Computed values

According to r²SCAN, ordered Mg0.5Zn0.5Al2O4 in Amm2 has a formation energy referenced to the Cmcm phases of MgAl2O4 and ZnAl2O4 of -0.033 meV atom⁻¹.